Compound, Case, Theory, Remark, "In 3d core-electron binding energy shift (ΔCEBE), zeroed at the interior average of the amorphous InGaZnO₄ film without the defect [eV]"
amorphous Al2O3 on amorphous InGaZnO4, In atom (bonded to 5 O at 2.04 to 2.32 Å; 3.2 Å from the defect's centre; 0.9 Å into the amorphous InGaZnO4 from the interface) at an O vacancy with added N (charge +4; spin moment 1 μB; 3.4 Å into the amorphous InGaZnO4 from the interface) in a stack, PBEsol ΔSCF on HSE06 geometries, atoms' shifts narrowly missed their lab check; one small model of the interface; the mean of any spin-split line; includes a wider rearrangement of the stack; an unsure alignment; atoms move off their sites; the defect has rebonded away from its first site, 1.07